Simulation summary

* LaIr2Ge2 in P4/nmm, iridium-193 Mössbauer spectra: DFT-r2SCAN mean isomer shift δ with respect to metallic iridium 0.10 mm/s